Simulation summary

Formula & System & Method & Remark & Shortest Ti–Si bond [angstrom] & Ti-Si bond length (max) [angstrom] & d(Ti–O_ads) [angstrom] \\
\hline
bare TiSi$_2$ (001) substrate (C54 phase) & surface Ti atom (bonded to 6 Si, and to O of the adsorbate; level with the adsorbate-free surface's top heavy atom) beside reacted SOCl2 (split into S (on Si and Ti), O (on Si and Ti) and 2 × Cl (on Ti)), coverage 0.64 per nm² & r2SCAN+rVV10 & the thin slab distorts; the surface is metastable, as it has a lower form; other products may be lower & 2.56 & 3.07 & 1.88 \\